RbCdYBr6 [P312] by r2SCAN meta-GGA (remark: doubtful: two programs disagree under PBEsol) → harmonic average of the effective mass of holes over crystal directions 3.167 m_e
monoclinic bismuth niobate [C2/c] by TASK (remark: doubtful) → harmonic average of the effective mass of holes over crystal directions 0.789 m_e
Cs2PbCl4Br2 [I4/mmm] by MS-PBEl (remark: doubtful) → harmonic average of the effective mass of holes over crystal directions 2.157 m_e
triclinic GaCs<sub>3</sub>F<sub>6</sub> [P-1] by r2SCAN meta-GGA (remark: doubtful) → harmonic average of the effective mass of holes over crystal directions 5.024 m_e
SrAg2S2 [P-3m1] by r2SCAN meta-GGA → harmonic average of the effective mass of holes over crystal directions 0.440 m_e, Hill-averaged shear modulus G<sub>H</sub> 25.62 GPa, aggregate Young's modulus Y (VRH) 67.38 GPa, elastic stiffness c11 99.51 GPa, elastic stiffness c12 42.89 GPa
tetragonal Lu<sub>2</sub>AgAsSe<sub>2</sub> [I-4m2] by r2SCAN+SOC → harmonic average of the effective mass of holes over crystal directions 0.969 m_e
HfPt2O6 [P-31m] by DFT (PBEsol) (remark: doubtful) → harmonic average of the effective mass of holes over crystal directions 2.059 m_e
orthorhombic InCaCl<sub>3</sub> [Cmcm] by DFT-LDA → harmonic average of the effective mass of holes over crystal directions 1.442 m_e, Hill-averaged shear modulus G<sub>H</sub> 11.73 GPa, aggregate Young's modulus Y (VRH) 31.14 GPa, Voigt-Reuss-Hill Poisson ratio ν<sub>VRH</sub> 0.327, longitudinal wave velocity of the polycrystalline aggregate 3.691 km s⁻¹
rhombohedral BeCs<sub>4</sub>Sb<sub>2</sub> [R-3m] by DFT (PBEsol) → harmonic average of the effective mass of holes over crystal directions 1.147 m_e, Hill-averaged shear modulus G<sub>H</sub> 4.89 GPa, aggregate Young's modulus Y (VRH) 12.89 GPa, elastic stiffness c11 19.12 GPa, elastic stiffness c12 9.11 GPa
hexagonal LiNa<sub>2</sub>Sb [P6<sub>3</sub>/mmc] by r2SCAN meta-GGA → harmonic average of the effective mass of holes over crystal directions 0.449 m_e
tetragonal InCuSiTe<sub>4</sub> [I-4] by DFT-LDA → harmonic average of the effective mass of holes over crystal directions 0.200 m_e
trigonal ZrInNaF<sub>6</sub> [P312] by HISS (remark: doubtful) → harmonic average of the effective mass of holes over crystal directions 2.448 m_e
trigonal TiBaP<sub>2</sub>S<sub>8</sub> [P-3] by r2SCAN+D3(BJ)-ATM → harmonic average of the effective mass of holes over crystal directions 1.056 m_e
Cs2LiSb [F-43m] by TASK (remark: doubtful) → harmonic average of the effective mass of holes over crystal directions 1.160 m_e
tetragonal GaNaSe<sub>2</sub> [I4/mcm] by r2SCAN meta-GGA → harmonic average of the effective mass of holes over crystal directions 0.637 m_e, largest normal-mode wavenumber at the simulation cell's Brillouin-zone center 282.6 cm⁻¹
orthorhombic PbGeSiN<sub>4</sub> [Imma] by MS0 → harmonic average of the effective mass of holes over crystal directions 0.588 m_e
Ca2In2S5 [P-3m1] by r2SCAN+D3(BJ)-ATM → harmonic average of the effective mass of holes over crystal directions 0.746 m_e
Ca4SbTe2Cl [I4/mmm] by r2SCAN meta-GGA → harmonic average of the effective mass of holes over crystal directions 0.605 m_e
monoclinic ZrNaO<sub>3</sub> [C2/m] by r2SCAN+D3(BJ) (remark: doubtful) → harmonic average of the effective mass of holes over crystal directions 6.292 m_e
NaCd2InS4 [I-42m] by HLE16 → harmonic average of the effective mass of holes over crystal directions 0.905 m_e
monoclinic Nb<sub>6</sub>AgNaO<sub>16</sub> [C2] by DFT (PBEsol) (remark: doubtful) → harmonic average of the effective mass of holes over crystal directions 2.909 m_e
monoclinic KGeF<sub>3</sub> [P2<sub>1</sub>/m] by r2SCAN meta-GGA (remark: doubtful: two programs disagree under PBEsol) → harmonic average of the effective mass of holes over crystal directions 3.312 m_e
trigonal Mg<sub>4</sub>Hg<sub>2</sub>S<sub>3</sub>Se<sub>3</sub> [P3m1] by DFT (PBEsol) → harmonic average of the effective mass of holes over crystal directions 0.309 m_e, Hill-averaged shear modulus G<sub>H</sub> 15.62 GPa, aggregate Young's modulus Y (VRH) 42.66 GPa, elastic stiffness c11 77.01 GPa, elastic stiffness c12 47.24 GPa
InAl3P3Sb [Pmm2] by LAK → harmonic average of the effective mass of holes over crystal directions 0.318 m_e
rhombohedral Sc<sub>2</sub>B<sub>2</sub>AlN<sub>5</sub> [R3m] by r2SCAN meta-GGA → harmonic average of the effective mass of holes over crystal directions 0.505 m_e
trigonal Zn<sub>6</sub>SSe<sub>5</sub> [P3m1] by r2SCAN+D3(BJ) → harmonic average of the effective mass of holes over crystal directions 0.367 m_e
rhombohedral AlInSc<sub>2</sub>N<sub>4</sub> [R3m] by rev-vdW-DF2 → harmonic average of the effective mass of holes over crystal directions 0.605 m_e
trigonal RbCsSeF<sub>6</sub> [P3m1] by HSE06 hybrid DFT (remark: doubtful) → harmonic average of the effective mass of holes over crystal directions 4.115 m_e
tetragonal B<sub>2</sub>NP [P-4m2] by AK13 → harmonic average of the effective mass of holes over crystal directions 0.323 m_e
BaBS3 [P1] by mBEEF (remark: doubtful) → harmonic average of the effective mass of holes over crystal directions 2.037 m_e
orthorhombic Cd<sub>3</sub>Be<sub>2</sub>SSe<sub>4</sub> [Imm2] by vdW-DF2 → harmonic average of the effective mass of holes over crystal directions 0.844 m_e
monoclinic Al<sub>2</sub>InP<sub>2</sub>As [Cm] by DFT-LDA → harmonic average of the effective mass of holes over crystal directions 0.264 m_e, Hill-averaged shear modulus G<sub>H</sub> 40.62 GPa, aggregate Young's modulus Y (VRH) 104.1 GPa, Voigt-Reuss-Hill Poisson ratio ν<sub>VRH</sub> 0.281, empirical Vickers hardness estimate 6.134 GPa